Hf2SiN4 in Fd-3m by MACE-MPA-0 (machine-learned potential) (remark: without LO-TO splitting) → ω_max(Γ) 790 cm-1
1T-TiSe2 in P-3m1, -1.2% (0001) biaxial strain by r2SCAN+rVV10 (remark: without LO-TO splitting) → ω_max(Γ) 313 cm-1